DFT results

ωB97M-V//r2SCAN+rVV10 gives the reaction Ga* + iPrOH(g) → Ga(OiPr)* + H* (on O) at a top Ga atom (originally bonded to 3 O) on bare beta-Ga2O3(010) (1.37 nm² cell) (remark: not checked against measurements; a state may be metastable; the surface is metastable, as it has a lower form) an energy change on ligand uptake of -3.18 eV.
RPBE//r2SCAN+rVV10 predicts that the reaction Sn(NH3)* + NH3(g) → Sn(NH3)2* at a top Sn atom (originally bonded to 5 O and 1 F) on fluorine-terminated rutile SnO2(110) at 9.3 F nm⁻² (1.29 nm² cell) (remark: not checked against measurements; a state may be metastable; sensitive to the slab's thickness) has an energy change on ligand uptake of 0.99 eV.
ωB97M-V//r2SCAN+rVV10 predicts that the reaction Cr* + F* + Hhfac(g) → Cr(hfac)* + HF(g) at a top Cr atom (originally bonded to 5 F) on CrF3(01-12) slab at its fivefold-coordinated site (1.27 nm² cell) (remark: not checked against measurements) has an energy change on ligand uptake of -1.57 eV.
HSE06-D3(BJ)//r2SCAN+rVV10 predicts that the reaction Ga* + Cl* + HBr(g) → GaBr* + HCl(g) at a top Ga atom (originally bonded to 3 N and 2 Cl) on Cl-covered GaN(0001) having three Cl atoms for each four uppermost Ga (1.05 nm² cell) (remark: not checked against measurements; the polar slab has an unscreened field) has an energy change on ligand uptake of -0.20 eV.